Calculations on hexagonal Gd-Rh compound Gd7Rh3 (No. 186) with r2SCAN yield a principal EFG component V_zz at the Rh site of 8.81 ×10²¹ V/m² and a Rh-site field-gradient asymmetry parameter of 0.65.

Calculations on tetragonal titanium tantalum oxide (TiTa2O6) (No. 136) with r2SCAN+U yield an ab-plane hole mass of 7.3 m_e and a c-axis hole mass m_h,c of 10 m_e.

Calculations on tetragonal Zr2CrIr2CuAl2 (No. 115) with r2SCAN yield a λ_dip (reflectance) of 460 nm and a dip reflectivity R_dip of 45 %.

Calculations on monoclinic nickel gallium phosphide (Ni2GaP) (No. 14) with r2SCAN yield an interband ε_2 at 3 eV of 14 and an interband ε_2 at 5 eV of 12.